{"formula": "W3S5Se", "sg": "Cm", "case": "+2% equibiaxial strain in (001)", "xc": "PBE+D3(BJ)", "remark": "doubtful", "average ε∞": 12.38, "directionally averaged long-wavelength refractive index": 3.519}
{"formula": "MgZn3O4", "sg": "P3m1", "case": "-1% biaxial strain in the (0001) plane", "xc": "GGA-PBEsol", "remark": "doubtful", "average ε∞": 4.475}